First-principles data

ZnAl₂O₄ spinel (Fd3̄m), +1.6% uniaxial strain along [001] | DFT (PBEsol) | crystal density: 4.564 g/cc | mean distance to the closest neighbouring atom: 1.920 Å | minimum first-shell distance around O: 1.915 Å | longest O bond length in the first coordination shell: 1.953 Å | avg. transverse strain ε_T: -0.555 % [measured: unstrained ZnAl2O4 (gahnite, Fd-3m): density = 4.55 g/cm³]
AlAs, -0.75% biaxial strain in the (001) plane | DFT (PBEsol) | crystal density: 3.734 g/cc | mean distance to the closest neighbouring atom: 2.451 Å | minimum first-shell distance around Al: 2.451 Å | longest Al bond length in the first coordination shell: 2.451 Å | out-of-plane strain ε_⊥ for the (001) orientation: 0.746 % [measured: unstrained AlAs (F-43m): density = 3.7 g/cm³]
Be₂AlRh₃ (P3̄m1) | DFT (PBEsol) | crystal density: 8.582 g/cc | mean distance to the closest neighbouring atom: 2.420 Å | unit cell dimension a: 4.004 Å | c lattice constant: 4.928 Å | average bond length from Be to its 8 closest atoms: 2.449 Å | average bond length from Al to its 8 closest atoms: 2.471 Å
wurtzite ZnSe (P63mc) | DFT (PBEsol) | crystal density: 5.369 g/cc | mean distance to the closest neighbouring atom: 2.437 Å | unit cell dimension a: 3.974 Å | c lattice constant: 6.530 Å | mean bond length between the Zn site and its 4 nearest neighbours: 2.438 Å [measured: density = 5.26 g/cm³ (wurtzite, 300 K), a = 4, c = 6.54 Å (hexagonal)]
ScTiN₂ (P4/mmm) | DFT (PBEsol) | crystal density: 4.941 g/cc | mean distance to the closest neighbouring atom: 2.161 Å | average bond length from Ti to its 6 closest atoms: 2.165 Å | average bond length from Sc to its 6 closest atoms: 2.165 Å
ZrAu₂ (I4/mmm) | DFT (PBEsol) | crystal density: 14.71 g/cc | mean distance to the closest neighbouring atom: 2.884 Å | unit cell dimension a: 3.542 Å | c lattice constant: 8.733 Å | mean bond length between the Zr site and its 10 nearest neighbours: 2.903 Å [measured: a = 3.53 Å (MoSi2 type)]
L21 ScPd₂Al | DFT (PBEsol) | crystal density: 7.540 g/cc | mean distance to the closest neighbouring atom: 2.731 Å | unit cell dimension a: 6.307 Å | mean bond length between the Al site and its 8 nearest neighbours: 2.731 Å
D022-TiGa₃ | DFT (PBEsol) | crystal density: 7.018 g/cc | mean distance to the closest neighbouring atom: 2.649 Å | unit cell dimension a: 3.746 Å | c lattice constant: 8.670 Å | mean bond length between the Ga site and its 12 nearest neighbours: 2.793 Å [measured: a = 3.79 Å (TiAl3 type (DO22))]